formula & symmetry & method & result \\
\hline
Al2Pd & Fm-3m & DFT-r2SCAN & per-atom electron population of the occupied Pd(4d) states 9.3; barycentre of the filled part of the Pd 4d band referenced to the Fermi energy -4.30 eV; per-atom electron population of the occupied Al(3p) states 2.0; barycentre of the filled part of the Al 3p band referenced to the Fermi energy -3.38 eV \\
K3NpS8Tm3 & R-3m & r2SCAN+rVV10 & per-atom electron population of the occupied K(3p) states 6.0; mean energy of the filled potassium 3p states measured from the valence band edge -13.13 eV; per-atom electron population of the occupied Tm(5d) states 1.8; per-atom electron population of the occupied Np(6d) states 2.3; per-atom electron population of the occupied Np(5f) states 3.9; mean energy of the filled neptunium 5f states measured from the valence band edge -0.49 eV \\